Calculations on the etch step (*Si)SiH2(OH) + HF(g) + H2O(g) → *SiH + H2O(g) + SiH2F(OH)(g) (HF breaking the last Si-Si back bond, with H2O as the proton's relay) on Si(111) covered by 1 ML H (one per top Si atom) (simulation cell with a 1.15 nm² cross-section parallel to the surface) with transition-state theory on ωB97M-V//r2SCAN+rVV10 (remark: r2SCAN+rVV10 missed its lab check on barriers) yield a log10 of the rate constant of crossing the barrier in s⁻¹ (from the adsorbed state, 25 °C) of -12.2, a log10 of the rate constant of crossing the barrier in s⁻¹ (from the adsorbed state, 250 °C) of -2.4 and a log10 of the rate constant of crossing the barrier in s⁻¹ (from the adsorbed state, 600 °C) of 2.7.
With transition-state theory on rev-vdW-DF2//r2SCAN+rVV10, we obtain for the reaction O-WCl4* + AlHMe2 → O-WHCl3* + AlMe2Cl (ligand swap with a co-reactant; following O-H* + WCl5 → O-WCl4* + HCl; the grafted W is bonded to one O and one OH of the surface) on α-cristobalite SiO2(101) with 4.9 single silanols per nm² (1.63 nm² cell) (remark: not checked against measurements; the products lie above the transition state) a log10 of the rate constant of crossing the barrier in s⁻¹ (from the adsorbed state, 100 °C) of 9.6, a log10 of the rate constant of crossing the barrier in s⁻¹ (from the adsorbed state, 200 °C) of 10.1, a log10 of the rate constant of crossing the barrier in s⁻¹ (from the adsorbed state, 300 °C) of 10.5 and a log10 of the rate constant of crossing the barrier in s⁻¹ (from the adsorbed state, 400 °C) of 10.7.
With transition-state theory on rev-vdW-DF2//r2SCAN+rVV10, we obtain for the reaction Si (adatom) + Ge (top layer) → Si (top layer) + Ge (adatom) (an adatom's exchange into the top layer) on clean Ge(001) 2×1 (cell cross-section 2.56 nm² parallel to the surface) (remark: not checked against measurements) a log10 of the rate constant of crossing the barrier in s⁻¹ (300 °C) of 7.6, a log10 of the rate constant of crossing the barrier in s⁻¹ (400 °C) of 8.4 and a log10 of the rate constant of crossing the barrier in s⁻¹ (500 °C) of 9.0.